Simulation summary

formula, space group, case, functional, remark, result
BaSrCaRuO6, I-4, -, PBEsol+SOC, -, DOS within ~0.4 eV of E_F 0.403 states/eV per atom; maximum local spin moment 1.195 Bohr magnetons; max. abs. orbital moment on a single atom 0.061 Bohr magnetons
ZrNi6Si4, P-6m2, -, DFT (LDA), -, DOS within ~0.4 eV of E_F 0.489 states/eV per atom
Ta2TiSi3C6, P3m1, -, DFT (LDA), -, DOS within ~0.4 eV of E_F 0.317 states/eV per atom
BaWO3, Pm-3m, -, AM05, -, DOS within ~0.4 eV of E_F 0.338 states/eV per atom
La4CdNiO4, Cmmm, -, vdW-DF2, -, DOS within ~0.4 eV of E_F 0.675 states/eV per atom; highest phonon frequency at q = 0 for the cell used in the calculation 478.5 cm⁻¹
Sr3Ca3CoCu2Al3, Cm, pressure: 1 GPa, hybrid DFT (HSE06), -, DOS within ~0.4 eV of E_F 0.704 states/eV per atom
Ta4NiIr7, C2/m, -2% biaxial strain in the (001) plane, optB86b-vdW, -, DOS within ~0.4 eV of E_F 0.573 states/eV per atom
CaMg2PdPt, Cmcm, -, hybrid DFT (HSE06), -, DOS within ~0.4 eV of E_F 0.300 states/eV per atom; mixing enthalpy with respect to I4/mmm CaMg2Pt2 and I4/mmm CaMg2Pd2 -1.809 meV/atom
Ba2NaO3, Immm, -, DFT-PBEsol, -, DOS within ~0.4 eV of E_F 1.320 states/eV per atom
HfZrPt2Se4Te4, Cm, -, vdW-DF-cx, -, DOS within ~0.4 eV of E_F 0.250 states/eV per atom
LaOs2Si2, I4/mmm, keeping the TbOs2Si2 lattice, hybrid DFT (HSE06), -, DOS within ~0.4 eV of E_F 0.362 states/eV per atom
Ga5AlN2Sb4, P3m1, -, hybrid DFT (HSE06), -, DOS within ~0.4 eV of E_F 0.099 states/eV per atom
ZrSe, Cmcm, -, rev-vdW-DF2, -, DOS within ~0.4 eV of E_F 0.395 states/eV per atom; total energy with respect to the P-6m2 structure 68.06 meV/atom
TiNbN, P4/nmm, -, r2SCAN+D3(BJ), -, DOS within ~0.4 eV of E_F 0.507 states/eV per atom
LaPt2Zn2, Fmmm, -, r2SCAN+D3(BJ), -, DOS within ~0.4 eV of E_F 0.438 states/eV per atom
TiTeH2, Cm, -, HISS+SOC, -, DOS within ~0.4 eV of E_F 0.159 states/eV per atom
Sc2HfAlC, P4/mmm, -, DFT (r2SCAN), -, DOS within ~0.4 eV of E_F 0.377 states/eV per atom; highest phonon frequency at q = 0 for the cell used in the calculation 580.5 cm⁻¹
Sc2HfIr3, P2/m, -, hybrid DFT (HSE06), -, DOS within ~0.4 eV of E_F 0.226 states/eV per atom
TaPt2, I4/mmm, -, TM, -, DOS within ~0.4 eV of E_F 0.397 states/eV per atom
Zr2MoWGe4Si4, C222, -, vdW-DF3-opt2, -, DOS within ~0.4 eV of E_F 0.316 states/eV per atom
PdNi2AuSn2, Cmmm, -, AM05, -, DOS within ~0.4 eV of E_F 0.587 states/eV per atom
Ni2AuCu, C2/m, -, DFT-PBEsol, doubtful, DOS within ~0.4 eV of E_F 1.214 states/eV per atom
BaPtGe3, Fmm2, -, DFT (LDA), -, DOS within ~0.4 eV of E_F 0.332 states/eV per atom
HfZrPtTe4S2, Cm, -, LAK, -, DOS within ~0.4 eV of E_F 0.311 states/eV per atom